| compound | space group | system | theory | remark | result |
|---|---|---|---|---|---|
| Ga$_3$SiCN$_3$ | #6 | S-on-N substitution (S$_\text{N}$) (site 3 of 3), site fraction 1/12 | hybrid DFT (HSE06) | - | calculated maximum bandgap in the neighbourhood of the Fermi energy 3.471 eV; calculated energy gap between occupied and unoccupied states 0.000 eV |
| Mg$_2$TiO$_4$ | #91 | As-on-Mg substitution (As$_\text{Mg}$) (6-fold site), site fraction 1/8 | hybrid DFT (HSE06) | - | calculated maximum bandgap in the neighbourhood of the Fermi energy 2.169 eV; calculated energy gap between occupied and unoccupied states 2.169 eV; total spin magnetic moment of the cell 1 μ_B; largest on-site spin moment 0.733 μ_B |
| Zr$_4$N$_3$(100) | #139 | 11.4-Å-thick slab | DFT (r2SCAN) | - | work function Φ 2.68 eV |
| ScGeO | - | (100) film, thickness: approx. 7 Å, indexing: ordered cell, substitution: La for outermost Sc | hybrid DFT (HSE06) | doubtful | near-Fermi-level density of states (DOS, window half-width ≈ 0.2 eV) 0.237 states/eV per atom |
| LaZnIn | #12 | - | DFT-PBEsol | - | volume 24.4 Å³/atom |
| BaSrPd$_2$Te$_2$ | #7 | - | MACE-MPA-0 (machine-learned potential) | - | arithmetic mean of the Voigt and Reuss shear moduli 20.14 GPa; Young's modulus E in the Hill approximation 52.89 GPa; ω$_{max}$(Γ) of the simulation cell 150.8 cm⁻¹; excess enthalpy over a mechanical mixture of I41md BaPdTe and I41md SrPdTe 5.830 meV per atom; isotropic Poisson ratio (VRH) 0.313; polycrystalline longitudinal elastic wave velocity v$_l$ 3.371 km/s |
| Ca$_2$Pd$_2$Al$_4$SiGe | #38 | - | rMS-RPBEl | - | volume 19.1 Å³/atom |
| Ni$_9$InSn$_2$ | #123 | neutral vacancy on the In sublattice (V$_\text{In}$), supercell of 48 atoms | DFT-PBEsol | - | near-Fermi-level density of states (DOS, window half-width ≈ 0.4 eV) 1.095 states/eV per atom; DOS spin polarization near E$_F$ -19.88 %; total spin magnetic moment of the cell 5.611 μ_B; largest on-site spin moment 0.368 μ_B |
| V$_9$Mo$_2$(110) | #12 | 7.9-Å-thick slab | HISS | - | calculated band gap E$_g$ 0.00 eV |
| Y$_2$IrNi | #225 | neutral vacancy on the Y sublattice (V$_\text{Y}$), supercell of 32 atoms | hybrid DFT (HSE06) | - | near-Fermi-level density of states (DOS, window half-width ≈ 0.4 eV) 0.396 states/eV per atom |
| Ba2TiO4 | P21/c | Hf substituting for Ti, 1 in 4 | TM | doubtful: it includes the strain energy of another functional's geometry | substitution energy 0.08 eV |
| MnFe$_2$Pt$_4$Ni$_4$ | #71 | - | SevenNet-0 (machine-learned potential) | - | heat of formation -0.10 eV/atom |
| Sr2CuFeO3S | P4/nmm | (100) surface, 7.7 Å film | HSE03 | doubtful: this k-mesh is coarse for a metal | electron affinity χ 2.74 eV |
| PtNi$_2$Ga | #119 | - | hybrid DFT (HSE06) | - | near-Fermi-level density of states (DOS, window half-width ≈ 0.2 eV) 0.668 states/eV per atom; mean carrier speed at the Fermi energy 4.211 10⁵ m/s |
| WN2 | P6422 | (10-11) surface, 7.9 Å film | hybrid DFT (HSE06) | - | calculated smallest direct gap 1.294 eV |
| MnPdNiGa(100) | #119 | 9.5-Å-thick slab | DFT-PBEsol | - | surface energy 1.89 J/m² |
| USb | Fm-3m | (001) surface, 9.1 Å film | DFT (r2SCAN) | doubtful: the cell isn't fully relaxed | total magnetic moment per atom 1.48 Bohr magnetons per atom |
| YAlSn$_2$ | #123 | neutral Y on the Al site (Y$_\text{Al}$), 32-site supercell, all Δμ = 0 relative to the elemental phases | DFT-PBEsol | doubtful | energy of formation -0.88 eV |
| SnGe$_5$Se$_5$Te | #156 | Bi-on-Sn substitution (Bi$_\text{Sn}$), site fraction 1/4 | DFT (LDA) | doubtful: it includes the strain energy of another functional's geometry | substitution energy 0.73 eV |
| Fe$_8$Co$_2$Si | #12 | - | r²SCAN+rVV10 | - | volume 11.3 Å³/atom |
| BaScP | #129 | - | DFT-PBEsol | - | near-Fermi-level density of states (DOS, window half-width ≈ 0.2 eV) 1.023 states/eV per atom; arithmetic mean of the Voigt and Reuss shear moduli 13.45 GPa; Young's modulus E in the Hill approximation 34.40 GPa; elastic constant C$_{11}$ 75.62 GPa; elastic constant C$_{12}$ 17.76 GPa; elastic constant C$_{13}$ 12.95 GPa |
| CdZn$_3$S$_3$Se | #28 | Al-on-Cd substitution (Al$_\text{Cd}$), site fraction 1/4 | DFT-PBEsol | doubtful | substitution energy 0.38 eV |
| Cs$_2$MgCrH$_6$ | #164 | neutral native Cs interstitial (Cs$_\text{i}$), supercell of 30 atoms | hybrid DFT (HSE06) | doubtful | calculated maximum bandgap in the neighbourhood of the Fermi energy 1.681 eV |
| Sc$_4$P$_3$Te | #194 | neutral vacancy on the Sc sublattice (V$_\text{Sc}$) (3-fold site), supercell of 48 atoms | DFT-PBEsol | - | near-Fermi-level density of states (DOS, window half-width ≈ 0.4 eV) 0.245 states/eV per atom |